Computed values

TaNbCN in P-6m2, #187 (2/2 superlattice) was studied in PET-MAD-S 1.6 (machine-learned potential), where its Hill-averaged shear modulus G_H equals 136.8 GPa, its Young's modulus E in the Hill approximation equals 348.5 GPa, its single-crystal elastic constant C11 equals 470.8 GPa, its single-crystal elastic constant C12 equals 130.4 GPa, its single-crystal elastic constant C13 equals 124.0 GPa and its single-crystal elastic constant C33 equals 623.3 GPa.